When a 2D form of CoTaTe2 [P2_1/c, monoclinic] (2-layer stack) is calculated with HSEsol, the electronic DOS in a window of about ±0.2 eV centered on the Fermi energy is 0.149 states/eV per atom.
When AlN [P4_2/mnm, tetragonal] is calculated with evGW@r²SCAN, the computed largest energy gap near the Fermi level is 6.089 eV and the computed energy of the lowest unoccupied state relative to the highest occupied state is 6.089 eV. Measurements on AlN (phase not stated) find a band gap of 6.2 eV (extrapolated to 0 K, Varshni fit).
We ran DFT (PBEsol) on BaSiF6 [Fm-3m] and found that its m_e* is 0.61 m₀.
We ran HSE06 hybrid DFT on a neutral vacancy on the Hf sublattice (VHf) in AlNiHf4 [P4/mcc, tetragonal] (24-atom supercell, elemental reference states) (remark: doubtful: it includes the strain energy of another functional's geometry) and found that its formation energy is 2.30 eV.
When MnFe3Al2B4 [Cm] is calculated with MVS, the computed band gap E_g is 0.00 eV.
When the Al2Ru(010) surface [Fddd, orthorhombic] (6.0 Å slab) is calculated with DFT-LDA (remark: doubtful: it includes the strain energy of another functional's geometry), the surface energy σ is 2.64 J/m^2.
When Al2AgCuS2Te2 [P1, triclinic] is calculated with PET-OMat-S (machine-learned potential), the bulk modulus B_0 is 56 GPa.
When In6Ga4As3P3Sb4 [C222] is calculated with HSE06 hybrid DFT, the computed band gap E_g is 0.46 eV.
We ran r2SCAN meta-GGA on a neutral vacancy on the Se sublattice (VSe) (site 7 of 8) in a sheet of ordered MoSe1.6Te0.4 (30-site supercell) and found that its IP is 5.31 eV.
When ScY4Se4 [I4/m, tetragonal] is calculated with r2SCAN meta-GGA, the ΔE_f is -1.73 eV/atom.
We ran r2SCAN meta-GGA on Cd replacing Zn (CdZn) in ZnIr3 [I4/mmm, tetragonal] (1 of 8 replaced) and found that its electronic DOS in a window of about ±0.4 eV centered on the Fermi energy is 0.589 states/eV per atom.
We ran r²SCAN+SOC on P replacing Te (PTe) (site 1 of 2) in Zr3SSe3Te2 [P3m1, trigonal] (1 of 8 replaced) and found that its electronic DOS in a window of about ±0.4 eV centered on the Fermi energy is 0.189 states/eV per atom.